compound	symmetry	case	functional	remark	result
BaAs3	C2/m	-	HSE	-	formation energy -0.74 eV per atom
Pd6Y2B	R-3m, #166	(0001) face, 9.3 Å thick	PET-MAD-S 1.6 (machine-learned potential)	doubtful	surface energy 1.34 J/m²
ordered Sr0.375Ca0.625	Cmmm, #65	La at the Ca position (La(Ca)) (site 2 of 3), 1/20 substitution	optB88-vdW	doubtful: it includes the strain energy of another functional's geometry	substitution energy 0.32 eV
D022 Al3Nb	-	Au at the Nb position (Au(Nb)), 1/9 substitution	PET-OMAD-S (machine-learned potential)	-	substitution energy 1.73 eV